anatase-type TiO2 with Ti-site co-doping by 1 Y and 1 P per 8 formula units, lowest-energy arrangement identified, unstressed, Cm, a ≤ b in the ideal anatase setting / DFT (LDA) (remark: not checked against measurements; the anatase cell is partly reconstructed; includes local shifts around the defects) / avg. Ti polar shift ∥ a 0.000 Å / average Ti polar off-centering along b 0.236 Å / mean Ti polar displacement ⟨u_c⟩ 0.083 Å / ionic polarisation using formal charges 4.3 μC/cm2